Simulation summary

V2Au3 in P4/nmm by r2SCAN meta-GGA → 11 component of the elastic stiffness tensor in Voigt notation 160 GPa, 12 component of the elastic stiffness tensor in Voigt notation 139 GPa, 13 component of the elastic stiffness tensor in Voigt notation 106 GPa, 33 component of the elastic stiffness tensor in Voigt notation 225 GPa, 44 component of the elastic stiffness tensor in Voigt notation 73.6 GPa, 66 component of the elastic stiffness tensor in Voigt notation 110 GPa
Rh2Pt9Cu intermetallic in P4/mmm by r2SCAN meta-GGA → ħω_p 4.85 eV, v_F,rms 3.21 ×10⁵ m/s, resistivity–mean free path product (ρλ) 7.78 ×10⁻¹⁶ Ω m², lowest free-carrier plasma energy 4.19 eV, plasma frequency along the direction where it is highest 5.15 eV, product of resistivity and electron mean free path along the most favourable axis 6.75 ×10⁻¹⁶ Ω m²